Computed values

Hf4Ta4GaSi3 (space group P2) was studied in r²SCAN+SOC (remark: doubtful: it includes the strain energy of another functional's geometry), where its formation energy per atom equals -0.62 eV atom⁻¹.
Within DFT (PBEsol), YNbIr2Sb2 (space group Pmn21) is found to have a lowest zone-center optical phonon frequency (negative if imaginary) of 73.24 cm^-1.
Gallium-site zinc (ZnGa) in a sheet of RhGaSe3 (1-in-4 replacement) was studied in hybrid DFT (HSE06), where its energy of substitution equals 1.06 eV.
Ta substituting for Pb in rock-salt PbSe (space group Fm-3m) (1 in 16) was studied in PBEsol+SOC, where its largest local spin magnetic moment μ_spin equals 0.547 μ_B and its highest atom-resolved orbital moment mL in absolute value equals 0.382 μ_B.
Within DFT (r2SCAN), boron-site gallium (GaB) in Sr2Pt6BSb (space group R-3m) (1-in-4 replacement) (remark: doubtful) is found to have an energy of substitution of 1.01 eV.
Within DFT (r2SCAN), a neutral ruthenium vacancy (VRu) in Ta2RuAl3 (space group P63/mmc) (relative to the pure elements, supercell of 36 atoms) is found to have a defect formation energy of 2.68 eV.
Manganese-site silver (AgMn) in Sc2MnTiO6 (space group R3) (1-in-4 replacement) was studied in MS1, where its computed max. energy gap near EF equals 1.755 eV and its computed ε(lowest unoccupied) − ε(highest occupied) equals 0.000 eV.
A sheet of BiSb2Te4 (space group R-3m) (2-layer-thick film) was studied in DFT-LDA, where its DOS near EF (about ±0.2 eV) equals 0.404 states/eV per atom.
The (11-20) surface of NiAs-type BaO (space group P63/mmc) (15.0 Å film) was studied in optB86b-vdW (remark: doubtful: it includes the strain energy of another functional's geometry), where its surface energy γ equals 0.82 J/m2.
Within hybrid DFT (HSE06), Mg2Y3Au2AgIn(110) (space group Amm2) (5.8 Å thick film) is found to have a WF of 3.25 eV.
Ag substituting for Cu in Cu2Cr3SbS8 (space group R-3m) (1 in 4) was studied in DFT (r2SCAN), where its energy of substitution equals 0.62 eV.
Sc2PdAg (space group P4/mmm) was studied in DFT (PBEsol), where its lowest zone-center optical phonon frequency (negative if imaginary) equals 88.92 cm^-1.